DFT results

Within hybrid DFT (HSE06), the (100) face of CsGdTe4 (P4/nbm) (13.5 Å film) is found to have an ionization energy of 4.72 eV.
The (001) face of MgZnO2 (I41/amd) (8.5 Å film) was studied in HSEsol, where its ionization energy equals 5.55 eV.